compound  space group  method  result
SrNi2TeO6  R3  r2SCAN+U  field gradient Vzz (Sr) 7.46 ×10²¹ V/m²; field gradient's asymmetry (Sr) 0.00; quadrupole coupling size (Sr) 55.0 MHz; highest NQR line (Sr) 9.17 MHz; field gradient Vzz (Te) 0.58 ×10²¹ V/m²; field gradient's asymmetry (Te) 0.00
Ag2HgIrF8  No. 10  r2SCAN  electron density of states mass 20 m_e; effective density of conduction states at 300 K 2.2e+21 per cm³; distance to the next conduction band of its spin 0.70 eV; hole mass 7.3 m_e; hole density of states mass 5.5 m_e; effective density of valence states at 300 K 3.2e+20 per cm³
Ba2Co2F11  No. 145  r2SCAN+U  elastic constant (C15) 1.1 GPa
Fe2CoAl  No. 47  r2SCAN + SOC  spin magnetisation 1.56 T
Sr2CaAlO  No. 123  r2SCAN+rVV10  log moment slope with log volume -0.10; hydrostatic bulk modulus 45.7 GPa
Li6Ni5O10  No. 2  r2SCAN+U  plasma frequency 0.68 eV; rms Fermi velocity 0.98 ×10⁵ m/s; resistivity times mean free path 113 ×10⁻¹⁶ Ω m²; lowest plasma frequency 0.32 eV; highest plasma frequency 1.00 eV; resistivity times mean free path along best axis 57.5 ×10⁻¹⁶ Ω m²
KVO2(HPO4)  No. 61  r2SCAN  bulk modulus 31 GPa
YMgNi4Sn2  No. 166  r2SCAN  interband ε2 (3 eV) 8.5; interband ε2 (5 eV) 8.3
Sr2CaAmO6  No. 14  r2SCAN  net moment 0.30 μB/atom
Ca2Rh5AlB2  P4/mbm  r2SCAN  unscreened plasma energy of free electrons 3.73 eV; least unscreened plasma energy over polarisations 3.44 eV; lowest plasmon 13.18 eV; sunlight absorbed by an opaque piece 46 %; daylight through a 10 nm film 32 %; width of hyperbolic range 0.00 eV
Sr6AgAu5  No. 65  r2SCAN  states at Fermi level with spin-orbit coupling 0.66 per eV per atom
Ba3Th2PuN6  No. 12  r2SCAN  states at the Fermi level 0.014 per eV per atom